Computed values

Calculations on the gas-phase dissociation GeMe3(OH)⁺ → GeMe3⁺ + OH with ωB97M-V//ωB97X-D3(BJ) (remark: not checked against measurements) yield a fragmentation energy at 0 K of 1.62 eV.

Calculations on an O vacancy in amorphous In-Ga oxide (In:Ga = 1:2) (180-atom sample no. 6) with DFT-r2SCAN (remark: a learned potential made the glass; not checked against measurements) yield an average relative energy across all O sites, each only locally relaxed, with the most stable configuration found as zero, charge +2 of 1.64 eV and a standard deviation of the energy over all oxygen sites, charge +2, each only locally relaxed of 0.74 eV.